Calculated properties

When MgCd3SeTe3 in R3m (+1.2% shear strain between [11-20] and [0001]) is calculated with PET-OMat-S (machine-learned potential) (remark: without LO-TO splitting), the ω_max(Γ) is 245 cm-1.

When BaHN in #107 is calculated with PET-OMAD-S (machine-learned potential) (remark: without LO-TO splitting), the ω_max(Γ) is 3170 cm-1.